TlEr3Te2 (C2/m) (temperature: 300) was studied in Boltzmann equation in r2SCAN+rVV10, where its r2SCAN+vdW average phonon linewidth-to-frequency ratio at 300 K equals 0.6 %.